We ran DFT (r2SCAN) on the Hf_In-H complex near the amorphous Al2O3/bixbyite In2O3(001) interface (3.7 Å from interface 1, on the bixbyite In2O3 side) (remark: one site in one model; shallow levels aren't counted) and found that its stable charge state across the band gap of bixbyite In2O3 is 2 e.